DFT results

| Formula | Space group | System | Theory | Remark | Result |
|---|---|---|---|---|---|
| tetragonal SrTiO3 | I4/mcm | Cr on Ti's site, charge -1, spin 3/2, about C1 symmetry, nucleus: Cr with 6 O at 1.97 to 1.99 Å, part of the defect and with the most spin | HSE06 | not checked against measurements; some of the distortion may be the host's own; its structure isn't quite that of the measured centre | nuclear quadrupole coupling e²qQ/h of ⁵³Cr 0.62 MHz |
| rutile tin dioxide | - | Sn-site Ag (Ag_{Sn}), charge -1, spin 1, about D2h symmetry, nucleus: Sn with 6 O at 2.06 to 2.07 Å, 5.86 Å from the atom with the most spin, mean of 12 alike | HSE06 | the isotropic part lacks core polarization | ¹¹⁹Sn isotropic hyperfine parameter 3.78 MHz; axial component b of the tin-119 hyperfine tensor (A∥ = A_iso + 2b) -0.16 MHz |
| amorphous Ga-Zn-O with Ga:Zn = 1:5 | - | Ga atom (bonded to 4 O at 1.83 to 1.91 Å), defect-free, quenched sample 6 | r2SCAN | such values missed their lab check; a learned potential made the glass | ⁷¹Ga quadrupolar coupling constant C_Q 7.3 MHz; EFG tensor asymmetry 0.33 |
| surface reaction AlH(CH3)2(ads) → Al(CH3)2(ads) + H(ads) on CoAl(110) (Al/Co termination, Al precoverage 14.3 nm⁻²) | - | 0.91 nm² cell | harmonic transition-state theory on r²SCAN+rVV10//rev-vdW-DF2 | the same calculation in rev-vdW-DF2 missed its lab check on clean surfaces' barriers; an adsorbed state may be short-lived; the slab's lower magnetic state isn't used | base-10 logarithm of the per-site reverse rate constant in s⁻¹ at 300 °C and unit coverages 12.4 |
| H-passivated Si(111) (one H per top Si) after 7.8 per nm² of H-to-Cl exchange | - | one impact of a neutral 50 eV Ar atom, incident along the normal, on a line that passes 1.72 Å from Cl 2.1 Å above the top and 1.72 Å from Si at the top, slab at 0 K, depths below the host's highest atom, negative above it | r²SCAN molecular dynamics | the slab is thin for this impact; one trajectory, not a mean | projectile depth in the 0.8 fs snapshot -5.33 Å; projectile depth in the 5 fs snapshot -4.68 Å; projectile depth in the 9.2 fs snapshot -4.03 Å; projectile depth in the 13.5 fs snapshot -3.39 Å; projectile depth in the 17.9 fs snapshot -2.74 Å; projectile depth in the 22.5 fs snapshot -2.10 Å |
| amorphous In-Zn-O with In:Zn = 5:1 | - | In atom (bonded to 5 O; 3.31 Å from the defect) at interstitial H (charge -1; as H on metal; nearest metals Zn at 1.7 Å, In at 2.0 Å, Zn at 2.5 Å, Zn at 3.2 Å and In at 3.3 Å) | HSE06 on r²SCAN geometries | such values missed their lab check, which had only other elements; a learned potential made the glass; usually not the lowest form at this charge | quadrupole coupling constant C_Q of ¹¹⁵In 116 MHz |
| boron nitride | F-43m | S-H pair (S_{N}–H_{i}), charge +1, spin 1/2, about Cs symmetry, nucleus: B with 1 H at 1.34 Å, 2 N at 1.46 Å and 1 S at 1.72 Å, with the most spin | HSE06 | this charge is never the stable one; in a test radical the isotropic part was over 25% off the all-electron value | ¹¹B Fermi contact term A_iso 53.3 MHz; ¹¹B anisotropic hyperfine constant b (A∥ = a + 2b) 44.3 MHz |
| unmodified nickel (111) | - | ordered monolayer of the carboxylic acid C11H5F17O2 (R-COOH → RCOO* + ½ H2, R = 1H,1H,2H,2H-perfluorodecyl), 3.21 molecules per nm², 1 per cell | rev-vdW-DF2 | this kind of calculation missed its lab check; such changes were mostly too negative | change in work function after coating (Δφ) 0.53 eV |
| Ir interstitial in a-Sc2O3 | - | charge +1, mean over cells | r²SCAN+rVV10 on r²SCAN geometries | not checked against measurements; a learned potential made the glass; a saddle is unconfirmed; a lower path may be missing | ΔE‡ for 10 Å migration from the lowest-energy site 3.62 eV |
| low-cristobalite SiO2(101) (single-silanol coverage: 4.9 nm⁻²) | - | band of the Si-O stretch of O bonded to Hf and Si (mixed with the Hf-O stretch of O bonded to Hf and Si; one mode per cell) at the reacting site after the step Hf-O-H* + ZnEt2 → Hf-O-ZnEt* + C2H6 (earlier: HfCl4 binds at O-H and loses Cl as HCl, then H2O replaces the grafted group's Cl with OH, releasing HCl (three times)), 1.6 nm² cell | PBEsol | not checked against measurements; another conformer than in r2SCAN+rVV10; the product may have lower forms | infrared intensity per cell for polarization perpendicular to the surface 260 km/mol |
| cubic yttrium oxide | - | Si-vacancy pair (Si_{Y}–Va_{Y}), charge -1, spin 1/2, on the Y site with 6 O at a mean 2.28 Å and the Y site with 6 O at a mean 2.28 Å, about C1 symmetry, nucleus: Si with 4 O at 1.65 to 1.69 Å, part of the defect, 3.04 Å from the atom with the most spin | HSE06 | this charge is never the stable one; the isotropic part lacks core polarization | eigenvalue of A(²⁹Si) closest to zero 1.57 MHz; middle principal silicon-29 HFC value by magnitude 2.87 MHz; largest-magnitude principal component of A(²⁹Si) 2.98 MHz |
| magnesium oxide | Fm-3m | Na interstitial defect (Na_{i}), charge +1, no free-carrier scattering | HSE06 (partly with r²SCAN force constants) + T-matrix and Boltzmann transport | the same calculation in r2SCAN missed its lab check on dopants that give free carriers; the defect's scattering is probably a little low; may not be converged in the phonon mesh | defect concentration for a 10% reduction in lattice thermal conductivity at 300 K 1.2e+19 per cm³; defect concentration for a 50% reduction in lattice thermal conductivity at 300 K 2.2e+20 per cm³ |
| non-crystalline InGaZnO4 | - | O atom (bonded to 2 In and 2 Zn; 3.60 Å from the defect) at an O vacancy holding one H (charge -1; as H on metal; the missing O was bonded to 3 In and 1 Zn; nearest metals In at 2.1 Å, In at 2.1 Å, In at 2.4 Å, Zn at 2.4 Å and Zn at 3.0 Å) | r2SCAN | such values missed their lab check; a learned potential made the glass; it may ionize in a larger cell; metals trap two of the electrons, and in HSE06 such forms are almost never as stable as charge +1 | nuclear quadrupole coupling constant C_Q of ¹⁷O -2.73 MHz; EFG tensor asymmetry 0.17 |
| the reaction CCHCHCC* → CHCHC* + C2* on Si/Ti-terminated Ti5Si3(0001) | - | - | harmonic transition-state theory on r²SCAN+rVV10//rev-vdW-DF2 | the same calculation in rev-vdW-DF2 missed its lab check on barriers; run without spin, with rev-vdW-DF2's change with spin added; the program warned about an electronic state | log10 of the rate constant of the forward reaction in s⁻¹ at 200 °C 2.0; log10 of the rate constant of the forward reaction in s⁻¹ at 300 °C 3.9; log10 of the rate constant of the forward reaction in s⁻¹ at 400 °C 5.3 |
| Hf0.5Zr0.5O2:Ba (Pca2₁, 3.12% cation-site substitution, 1.56% of O sites vacant for charge balance) | - | (111) film at +2% biaxial strain, one quasi-random Zr16Hf15BaO63 cell, uniform polarization reversal with oxygen crossing the cation planes, through Pbcm | PBEsol | the same calculation in r2SCAN+rVV10 missed its lab check; real films switch at far lower fields | intrinsic switching field from the maximum slope of the energy path, forward 17.2 MV/cm; ideal coercive field from the steepest point of the switching energy profile, backward 15.7 MV/cm |
| Hf0.5Zr0.5O2:Sc (Pca2₁, 12.5% cation-site substitution, 3.12% of O sites vacant for charge balance) | - | (001) film at 0% biaxial strain, one quasi-random Hf14Zr14Sc4O62 cell, lowest unconstrained path found for polarization reversal in 32 formula units | HSE06 on r²SCAN+rVV10 geometries | not checked against measurements | ferroelectric switching barrier 23.2 meV per formula unit |